{"compound": "ceria (CeO2)", "space_group": "Fm-3m", "system": "Y on Ce's site", "method": "DFT-HSE06", "shortest Y–O separation, defect charge -1 [angstrom]": 2.39, "Y off-site displacement, q = -1 [angstrom]": 0.00}